Computed values

Within r2SCAN, LiHfIrGe (F-43m) (+1.5% shear strain between [001] and [110]) is found to have a static k value of 25.9.
Within HSE06, Ag2Se3Si (P21/c) (uniaxially strained by -2.4% along [010]) (remark: without LO-TO splitting) is found to have an ω_max(Γ) of 472 cm^-1.
KNaTe (P-62m) was studied in MACE-MPA-0 (machine-learned potential), where its lowest Γ-point phonon frequency excluding acoustic modes (imaginary reported as negative) equals -63.61 cm^-1.
Mg4SbSn (P4/mmm) was studied in LDA, where its average volume per atom equals 25.0 Å^3/atom.